First-principles data

At the r2SCAN+rVV10 level, monoclinic La6B2N7 (C2/m, no. 12) shows a highest plasma frequency of 2.25 eV and a ratio of the highest to the middle plasma frequency of 2.2. According to r2SCAN+rVV10, CsScI3 (P63/mmc) has a highest plasma frequency of 2.84 eV and a ratio of the highest to the middle plasma frequency of 3.5. According to r2SCAN+rVV10, hexagonal Ir3Rh3Pr2B4 (P6/mmm, no. 191) has a highest plasma frequency of 6.48 eV and a ratio of the highest to the middle plasma frequency of 2.3. According to r2SCAN+rVV10, YRh4Si2 (P42/mnm) has a highest plasma frequency of 5.66 eV and a ratio of the highest to the middle plasma frequency of 2.4. At the r2SCAN+rVV10 level, monoclinic Ni3Ca4C5 (C2/m, no. 12) shows a highest plasma frequency of 2.18 eV and a ratio of the highest to the middle plasma frequency of 1.4. At the r2SCAN+rVV10 level, monoclinic Bi6NiBr (Cm, no. 8) shows a highest plasma frequency of 3.52 eV and a ratio of the highest to the middle plasma frequency of 3.6. At the r2SCAN+rVV10 level, monoclinic Y3Ge3Br2 (C2/m, no. 12) shows a highest plasma frequency of 2.72 eV and a ratio of the highest to the middle plasma frequency of 1.4. According to r2SCAN+rVV10, monoclinic Ac3La3B2N7 (Cm, no. 8) has a highest plasma frequency of 2.37 eV and a ratio of the highest to the middle plasma frequency of 1.6.